DFT results

## amorphous SiO2 with 4.1 F per nm², etch step (*O)2SiF2 + CF3(g) → (*O)SiF2(CF3) + *O• (CF3• breaking the Si-O back bond, from the Si side), at a site with one Si that starts bonded to F at 1.56, F at 1.58, O at 1.60 and O at 1.61 Å, whose 1.61 Å bond breaks, 1.45 nm² cell
RPBE//r2SCAN+rVV10 results
remark: not checked against measurements; one patch of a glass that a learned potential made; one site of one small amorphous model; the surface is metastable, as it has a lower form
energy of adsorption before reaction (negative = favourable): 0.14 eV
reaction energy from separated reactants to product: 2.90 eV
ΔE_rxn (separated reactants → product, best site found): 2.15 eV

## Si(100)-(2×1), with one H on each dimer atom, etch step (*Si)2(*SiH)SiH + H2O2(g) → (*Si)2SiH(OH) + *SiH(OH) (H2O2 breaking the Si-Si dimer bond), 1.18 nm² cell
RPBE//r2SCAN+rVV10 results
remark: not checked against measurements
adsorption energy of the reactant in the initial state, negative when bound: 0.11 eV
ΔE_rxn (separated reactants → product, most favourable site found): -4.32 eV

## otherwise H-terminated 4H-SiC(0001) with bilayer steps, reaction N2(g) → N2* (addition to dangling bonds; one N atom bonds to each site) at an atom of a step's edge and the lower terrace's nearest (bare C and bare Si), 2.62 nm² cell
HSE06-D3(BJ)//r2SCAN+rVV10 results
remark: not checked against measurements; one of the step's bonds has already formed
ΔE_ads before reaction (negative if bound): -0.53 eV

## otherwise hydrogen-terminated Ge(001) 2x1 surface, reaction H2O(g) → OH* + H* (dissociative adsorption) at the two atoms of one dimer (bare Ge and bare Ge), 2.56 nm² cell
RPBE//r2SCAN+rVV10 results
remark: not checked against measurements
ΔE_ads before reaction (negative if bound): -0.21 eV
reaction energy relative to the separated reactants: -0.77 eV

## Si0.5Ge0.5(100)-(2×1) with its dimer atoms each bearing one H, etch step (*Ge)(*GeH)(*Si)SiH + H2O2(g) → (*Ge)(*Si)SiH(OH) + *GeH(OH) (H2O2 breaking the Si-Ge dimer bond), at a site where one Si atom starts bonded to H at 1.49, Si at 2.36, Ge at 2.40, Ge at 2.45 Å, 1.22 nm² cell
ωB97M-V//r2SCAN+rVV10 results
remark: not checked against measurements; one random arrangement of the alloy
adsorption energy of the reactant in the initial state, negative when bound: -0.27 eV
reaction energy from the separated reactants to the product: -4.74 eV

## β-Si3N4(0001) slab with 6.0 NH2 and 6.0 NH surface sites per nm², reaction N-SiH2(NEt2)* + N → N-SiH(NEt2)* + NH (hydrogen abstraction by a radical; following N-H* + SiH2(NEt2)2 → N-SiH2(NEt2)* + HNEt2; the grafted Si is bonded to one NH of the surface), 1.50 nm² cell
rev-vdW-DF2//r2SCAN+rVV10 results
remark: not checked against measurements; no other adsorption site was searched
pre-reaction adsorption energy (negative = energetically favorable): -0.16 eV

## Ru(0001) with an ordered (2×2) adlayer of hcp-site O at θ = 1/4, reaction Hf(NMe2)4 → Hf(NMe2)3* + NMe2* (dissociative adsorption), 1.01 nm² cell
r2SCAN+rVV10 results
remark: not checked against measurements
ΔE_ads before reaction (negative if bound): -3.22 eV
reaction energy relative to the separated reactants: -3.06 eV
reaction energy ΔE, separated reactants → product, at the most favorable site found: -3.55 eV

## hydroxylated m-HfO2(-111) (2.3 terminal OH nm⁻², 2.3 bridging OH nm⁻²), reaction O-H* + TaCl5 → O-TaCl4* + HCl (first ligand exchange), 1.31 nm² cell
rev-vdW-DF2//r2SCAN+rVV10 results
remark: not checked against measurements; other bonds change too
ΔE_ads before reaction (negative if bound): -2.61 eV
net reaction energy including product desorption, from separated reactants to separated products: -0.98 eV
reaction energy to the adsorbed product state, referenced to the separated reactants, before desorption: -1.56 eV
E_des (product): 0.58 eV